{"formula": "triclinic As3IrSi5", "sg": "P1, triclinic", "xc": "DFT (LDA)", "magnetization M [μ_B/atom]": 0.00}
{"formula": "trigonal CuLuP2Se6", "sg": "P31c, trigonal", "xc": "r2SCAN+rVV10", "ρ [g cm⁻³]": 5.23, "energy relative to competing phases [meV per atom]": -4, "cohesion energy [eV/atom]": 3.83}
{"formula": "rhombohedral barium fluosilicate", "sg": "R-3, rhombohedral", "xc": "DFT-r2SCAN", "formation energy per atom [eV/atom]": -3.84, "experimental value": "BaSiF6 (R-3m): formation enthalpy = -2894 kJ/mol, or -3.749 eV/atom (298 K)"}
{"formula": "CsBiF6", "sg": "R-3", "xc": "r2SCAN+rVV10", "formation energy per atom [eV/atom]": -2.45}
{"formula": "KBaSb", "sg": "Pnma", "xc": "an optimally tuned hybrid with spin-orbit coupling", "calculated VBM–CBM gap [eV]": 1.66}
{"formula": "monoclinic beryllium polyphosphate", "sg": "C2/c, monoclinic", "xc": "r2SCAN+rVV10", "ρ [g cm⁻³]": 2.27, "cohesion energy [eV/atom]": 5.62}
{"formula": "LaMnO3", "sg": "Fdd2", "xc": "DFT-PBE", "calculated smallest direct gap [eV]": 0.82}
{"formula": "NaHfON", "sg": "R3m", "xc": "r2SCAN+rVV10", "ρ [g cm⁻³]": 7.75, "energy relative to competing phases [meV per atom]": 45, "cohesion energy [eV/atom]": 6.13}
{"formula": "orthorhombic F2HMnO", "sg": "Imm2, orthorhombic", "xc": "r2SCAN+U+rVV10", "formation energy per atom [eV/atom]": -2.11}
{"formula": "K2PtBr6", "sg": "R-3", "xc": "DFT-HSE06", "calculated VBM–CBM gap [eV]": 2.20}
{"formula": "tetragonal AsBaBe2Sb", "sg": "P4/mmm, tetragonal", "xc": "DFT-PBE", "magnetization M [μ_B/atom]": 0.00}
{"formula": "DyGaO3", "sg": "Pnma", "xc": "DFT-HSE06", "average volume per atom [Å³ per atom]": 10.9}